Computed values

RPBE//rev-vdW-DF2 run on surface step CH₂CHCCH₂* + O* → CH₂CHCCH* + OH* on the (211) face of rhodium finished: reaction barrier referenced to the separately adsorbed reactants = 1.11 eV
rev-vdW-DF2 run on surface step CH₃C(C)C(CH₃)O* + O* → CH₃C(C)C(CH₂)O* + OH* on the (0001) face of ruthenium (remark: this method missed its lab check; the barrier may be too low, as DFT didn't follow the whole path) finished: reaction barrier referenced to the separately adsorbed reactants = 1.25 eV